Simulation summary

| Compound | Space group | Method | Result |
|---|---|---|---|
| Ir2Nb3 | #123 | LDA | electronic density of states near the Fermi level (within about 0.2 eV) 0.933 states/eV per atom |
| Fe5Pb | P-3m1 | r²SCAN | E_form 0.22 eV atom⁻¹ |